DFT results

## amorphous InGaZnO_x (In/Ga/Zn molar ratio 5/1/3), In atom (bonded to 5 O; 3.41 Å from the defect) at an O vacancy holding two H (charge +2; as one H on metal and a hydroxyl; the missing O was bonded to 2 In, 1 Ga and 1 Zn; nearest metals In at 2.2 Å, Zn at 2.2 Å, In at 2.3 Å, Ga at 2.3 Å and In at 3.4 Å)
r²SCAN results
remark: such values missed their lab check, which had only other elements; a learned potential made the glass
quadrupole coupling C_Q of ¹¹⁵In: 326 MHz
field-gradient asymmetry η: 0.69

## amorphous In-Zn-O with In:Zn = 2:1, In atom (bonded to 6 O; 2.80 Å from the defect) at interstitial H (charge +1; as a hydroxyl; nearest metals Zn at 2.4 Å, In at 2.6 Å, In at 2.8 Å, In at 2.8 Å and In at 3.4 Å)
HSE06 on r²SCAN geometries results
remark: such values missed their lab check, which had only other elements; a learned potential made the glass; includes a lasting rearrangement of the glass
quadrupole coupling C_Q of ¹¹⁵In: -276 MHz

## amorphous InGaZnO_x (In/Ga/Zn molar ratio 4/2/3), In atom (with a share of the trapped electrons; neighbours O at 2.13, 2.20, 2.20 and 2.52 Å; nearest metal In at 2.96 Å; 4.1 Å from the defect) at an O vacancy holding one H (charge -1; as H on metal; the missing O was bonded to 1 In, 1 Ga and 1 Zn; nearest metals Ga at 1.8 Å, Zn at 2.5 Å, In at 2.6 Å, Zn at 3.0 Å and In at 3.5 Å)
LAK on r²SCAN geometries results
remark: such values missed their lab check, which had only other elements; a learned potential made the glass; it may ionize in a larger cell; metals trap two of the electrons, and in HSE06 such forms are almost never as stable as charge +1
quadrupole coupling C_Q of ¹¹⁵In: -217 MHz
field-gradient asymmetry η: 0.53

## amorphous In-Ga-O with In:Ga = 1:1, In atom (bonded to 5 O at 2.05 to 2.37 Å) (the higher in coupling of 2 such), defect-free, quenched sample 8
r²SCAN results
remark: such values missed their lab check, which had only other elements; a learned potential made the glass
quadrupole coupling C_Q of ¹¹⁵In: 338 MHz
field-gradient asymmetry η: 0.78

## amorphous In-Ga oxide (In:Ga = 2:1), In atom (bonded to 6 O at 2.10 to 2.35 Å), defect-free, quenched sample 7
r²SCAN results
remark: such values missed their lab check, which had only other elements; a learned potential made the glass
quadrupole coupling C_Q of ¹¹⁵In: -226 MHz
field-gradient asymmetry η: 0.68

## amorphous In-Zn-O with In:Zn = 1:2, In atom (bonded to 5 O at 2.07 to 2.17 Å), defect-free, quenched sample 3
HSE06 on r²SCAN geometries results
remark: such values missed their lab check, which had only other elements; a learned potential made the glass
quadrupole coupling C_Q of ¹¹⁵In: 126 MHz

## a-InGaZnO4 (low density, 5.53 g/cc), In atom (bonded to 5 O; 3.69 Å from the defect) at two interstitial H from a split H2 (charge 0; as one H on metal and a hydroxyl; the metals nearest to either H are Zn at 1.7 Å, Zn at 1.7 Å, Zn at 2.3 Å, Ga at 2.4 Å and Ga at 2.6 Å)
r²SCAN results
remark: such values missed their lab check, which had only other elements; a learned potential made the glass
quadrupole coupling C_Q of ¹¹⁵In: 160 MHz
field-gradient asymmetry η: 0.87

## amorphous InGaZnO_x (In/Ga/Zn molar ratio 10/1/1), In atom (bonded to 6 O at 2.14 to 2.25 Å), defect-free, quenched sample 5
r²SCAN results
remark: such values missed their lab check, which had only other elements; a learned potential made the glass
quadrupole coupling C_Q of ¹¹⁵In: 74 MHz
field-gradient asymmetry η: 0.72

## amorphous InGaZnO_x (In/Ga/Zn molar ratio 4/1/1), In atom (bonded to 5 O; 3.24 Å from the defect) at an O vacancy holding two H (charge 0; as two H on metals; the missing O was bonded to 3 In; nearest metals In at 2.1 Å, In at 2.2 Å, In at 2.2 Å, In at 3.0 Å and In at 3.4 Å)
r²SCAN results
remark: such values missed their lab check, which had only other elements; a learned potential made the glass
quadrupole coupling C_Q of ¹¹⁵In: 240 MHz
field-gradient asymmetry η: 0.40

## amorphous In-Ga-Zn oxide (In:Ga:Zn = 5:1:6), In atom (bonded to 6 O at 2.03 to 2.52 Å), defect-free, quenched sample 7
r²SCAN results
remark: such values missed their lab check, which had only other elements; a learned potential made the glass
quadrupole coupling C_Q of ¹¹⁵In: 219 MHz
field-gradient asymmetry η: 0.29

## amorphous In-Ga-O with In:Ga = 1:2, In atom (bonded to 5 O; 3.90 Å from the defect) at an O vacancy (charge 0; the missing O was bonded to 3 Ga; nearest metals Ga at 1.5 Å, In at 2.2 Å, Ga at 2.8 Å, Ga at 2.9 Å and Ga at 3.4 Å)
r²SCAN results
remark: such values missed their lab check, which had only other elements; a learned potential made the glass
quadrupole coupling C_Q of ¹¹⁵In: 328 MHz
field-gradient asymmetry η: 0.80

## amorphous In-Ga oxide (In:Ga = 3:1), In atom (bonded to 6 O at 2.10 to 2.42 Å), defect-free, quenched sample 7
HSE06 on r²SCAN geometries results
remark: such values missed their lab check, which had only other elements; a learned potential made the glass; the sign means little, as η is near 1
quadrupole coupling C_Q of ¹¹⁵In: -235 MHz

## amorphous In-Zn oxide (In:Zn = 1:1), In atom (bonded to 6 O; to 5 O without the defect; 3.18 Å from the defect) at interstitial H (charge -1; as a hydroxyl; nearest metals In at 2.6 Å, In at 2.7 Å, In at 3.2 Å, In at 3.2 Å and In at 3.4 Å)
LAK on r²SCAN geometries results
remark: such values missed their lab check, which had only other elements; a learned potential made the glass; it may ionize in a larger cell; metals trap two of the electrons, and in HSE06 such forms are almost never as stable as charge +1; the sign means little, as η is near 1
quadrupole coupling C_Q of ¹¹⁵In: -298 MHz

## amorphous In-Zn-O with In:Zn = 5:1, In atom (with a share of the trapped electrons; neighbours O at 2.16, 2.26, 2.28 and 2.29 Å; nearest metal In at 2.86 Å; 1.73 Å from the defect) at an O vacancy with one H 2.1 Å away (charge -1; as H on metal; the missing O was bonded to 3 In; the metals nearest to the vacant site are In at 1.7 Å, In at 1.8 Å, In at 2.2 Å, In at 3.6 Å and In at 3.9 Å)
HSE06 on r²SCAN geometries results
remark: such values missed their lab check, which had only other elements; a learned potential made the glass; the structure isn't a minimum in HSE06; metals trap two of the electrons, and in HSE06 such forms are almost never as stable as charge +1; the sign means little, as η is near 1
quadrupole coupling C_Q of ¹¹⁵In: -169 MHz
field-gradient asymmetry η: 0.88

## amorphous InGaZnO_x (In/Ga/Zn molar ratio 3/2/1), In atom (bonded to 5 O; 3.50 Å from the defect) at interstitial H (charge +1; as a hydroxyl; nearest metals Zn at 2.3 Å, In at 2.4 Å, In at 2.6 Å, In at 2.7 Å and In at 3.5 Å)
HSE06 on r²SCAN geometries results
remark: such values missed their lab check, which had only other elements; a learned potential made the glass
quadrupole coupling C_Q of ¹¹⁵In: -216 MHz

## amorphous InGaZnO_x (In/Ga/Zn molar ratio 2/1/2), In atom (bonded to 6 O; 3.28 Å from the defect) at interstitial H (charge +1; as a hydroxyl; nearest metals In at 2.5 Å, In at 2.5 Å, In at 2.7 Å, Zn at 3.0 Å and In at 3.3 Å)
HSE06 on r²SCAN geometries results
remark: such values missed their lab check, which had only other elements; a learned potential made the glass
quadrupole coupling C_Q of ¹¹⁵In: -152 MHz

## amorphous In-Ga-Zn oxide (In:Ga:Zn = 2:3:1), In atom (bonded to 6 O at 2.07 to 2.36 Å) (the lower in coupling of 2 such), defect-free, quenched sample 6
HSE06 on r²SCAN geometries results
remark: such values missed their lab check, which had only other elements; a learned potential made the glass
quadrupole coupling C_Q of ¹¹⁵In: -245 MHz

## amorphous In-Zn-O with In:Zn = 1:3, In atom (bonded to 5 O and 1 H; to 6 O without the defect; 2.34 Å from the defect) at an O vacancy holding one H (charge +1; as H on metal; the missing O was bonded to 1 In and 3 Zn; nearest metals Zn at 1.8 Å, Zn at 2.0 Å, In at 2.4 Å, Zn at 2.5 Å and Zn at 3.0 Å)
r²SCAN results
remark: such values missed their lab check, which had only other elements; a learned potential made the glass
quadrupole coupling C_Q of ¹¹⁵In: 182 MHz
field-gradient asymmetry η: 0.70

## amorphous In-Ga-O with In:Ga = 1:5, In atom (bonded to 6 O; 3.49 Å from the defect) at an O vacancy (charge 0; the missing O was bonded to 3 Ga; nearest metals Ga at 1.5 Å, Ga at 2.0 Å, Ga at 2.1 Å, In at 3.5 Å and Ga at 3.7 Å)
r²SCAN results
remark: such values missed their lab check, which had only other elements; a learned potential made the glass
quadrupole coupling C_Q of ¹¹⁵In: 116 MHz
field-gradient asymmetry η: 0.36

## amorphous InGaZnO_x (In/Ga/Zn molar ratio 2/2/1), In atom (bonded to 5 O; 2.98 Å from the defect) at interstitial H (charge +1; as a hydroxyl; nearest metals In at 2.7 Å, Zn at 2.9 Å, In at 3.0 Å, Zn at 3.0 Å and In at 3.0 Å)
r²SCAN results
remark: such values missed their lab check, which had only other elements; a learned potential made the glass; includes a lasting rearrangement of the glass
quadrupole coupling C_Q of ¹¹⁵In: 387 MHz
field-gradient asymmetry η: 0.29

## amorphous InGaZnO_x (In/Ga/Zn molar ratio 3/1/1), In atom (bonded to 6 O; 3.38 Å from the defect) at interstitial H (charge -1; as a hydroxyl; nearest metals In at 2.6 Å, Zn at 2.8 Å, In at 2.8 Å, In at 2.9 Å and In at 3.0 Å)
r²SCAN results
remark: such values missed their lab check, which had only other elements; a learned potential made the glass; it may ionize in a larger cell; metals trap two of the electrons, and in HSE06 such forms are almost never as stable as charge +1; includes a lasting rearrangement of the glass
quadrupole coupling C_Q of ¹¹⁵In: -206 MHz
field-gradient asymmetry η: 0.87

## In2O3 in the amorphous phase, In atom (bonded to 6 O; 2.71 Å from the defect) at interstitial H (charge +1; as a hydroxyl; nearest metals In at 2.7 Å, In at 2.7 Å, In at 2.7 Å, In at 3.2 Å and In at 3.8 Å)
HSE06 on r²SCAN geometries results
remark: such values missed their lab check, which had only other elements; a learned potential made the glass; the structure isn't a minimum in HSE06
quadrupole coupling C_Q of ¹¹⁵In: 150 MHz

## amorphous InGaZnO_x (In/Ga/Zn molar ratio 2/1/3), In atom (neighbours O at 2.05, 2.11, 2.13, 2.18 and 2.23 Å; nearest metal Zn at 3.22 Å; 2.33 Å from the defect) at an O vacancy (charge +2; the missing O was bonded to 3 In and 1 Ga; nearest metals In at 2.2 Å, In at 2.3 Å, In at 2.5 Å, Ga at 2.6 Å and Ga at 3.1 Å)
r²SCAN results
remark: such values missed their lab check, which had only other elements; a learned potential made the glass
quadrupole coupling C_Q of ¹¹⁵In: 188 MHz
field-gradient asymmetry η: 0.35